Within PBE+D3(BJ), rhombohedral LiAgCl2 (space group R-3m) (under uniaxial strain of -3% in the [0001] direction) is found to have an electron effective mass m* of 0.38 m_e.